First-principles data

TiSi2 [Fddd], P on Si's site, with a the shortest axis and c the longest by r2SCAN (remark: not checked against measurements) → formation energy relative to that of P's most stable site (extreme Ti-rich limit, where a native defect costs no energy) 0.00 eV, formation energy relative to that of P's most stable site (extreme Si-rich limit, where a native defect costs no energy) 0.00 eV, formation energy relative to that of P's most stable site (chemical potentials midway between their two extremes) 0.00 eV